## HfMoN2 in P-6m2, +2% biaxial strain in the (0001) plane, other dimensions held
r2SCAN results
DOS near EF (about ±0.2 eV): 0.592 states/eV per atom
E_strain: 17.68 meV atom⁻¹
average in-plane normal stress (+ tensile, − compressive): 12.65 GPa

## tetragonal Sn5Te4 in I4/mmm, no. 139
r2SCAN results
DOS near EF (about ±0.2 eV): 0.377 states/eV per atom

## B2 TaRu in Pm-3m, no. 221
PBEsol results
DOS near EF (about ±0.2 eV): 1.538 states/eV per atom
average vF: 3.215 10⁵ m/s

## monoclinic HfNiGeSi in Pm, no. 6, ε_biax = +2.4% in the (001) plane
SCAN results
DOS near EF (about ±0.2 eV): 0.515 states/eV per atom

## TiNi2Zn in Fm-3m
PBEsol results
DOS near EF (about ±0.2 eV): 0.757 states/eV per atom
average vF: 3.532 10⁵ m/s

## cubic NiCu in Pm-3m, no. 221
revPBE results
remark: doubtful
DOS near EF (about ±0.2 eV): 1.207 states/eV per atom
spin polarisation in the vicinity of the Fermi level: -56.01 %

## monoclinic PbSi3C in C2/m, no. 12, under 4 GPa pressure
LDA results
DOS near EF (about ±0.2 eV): 0.220 states/eV per atom

## NbCu in R-3m
PBEsol results
DOS near EF (about ±0.2 eV): 0.856 states/eV per atom
average vF: 5.327 10⁵ m/s

## cubic RbTl2Bi in Fm-3m, no. 225
LDA results
DOS near EF (about ±0.2 eV): 0.221 states/eV per atom
average vF: 7.096 10⁵ m/s

## cubic AgCuPdGe in F-43m, no. 216
WC results
DOS near EF (about ±0.2 eV): 0.386 states/eV per atom
average vF: 7.444 10⁵ m/s

## monoclinic Na4RuPtSb4 in C2/m, no. 12
PBE results
DOS near EF (about ±0.2 eV): 0.405 states/eV per atom
G_VRH: 13.59 GPa
E_Hill: 35.47 GPa
Poisson's ratio νH in the Hill approximation: 0.305
polycrystalline longitudinal sound velocity: 2.942 km s⁻¹
transverse sound velocity vt of the polycrystalline aggregate: 1.559 km s⁻¹

## Cu4PtNi2Al in R-3m
LDA results
DOS near EF (about ±0.2 eV): 0.508 states/eV per atom

## TaMoS2Se2 in P3m1
PW91 results
DOS near EF (about ±0.2 eV): 0.430 states/eV per atom

## HfSi3C2Ge2 in P3m1, at 12 GPa
PW91 results
DOS near EF (about ±0.2 eV): 0.248 states/eV per atom

## hexagonal Zr3O in P6_322, no. 182
PBEsol results
remark: doubtful: the average over energy may be far from the value at the Fermi level itself, and can even change the other way
DOS near EF (about ±0.2 eV): 0.701 states/eV per atom

## tetragonal MgIn2Si2 in P4mm, no. 99
PBEsol results
DOS near EF (about ±0.2 eV): 0.336 states/eV per atom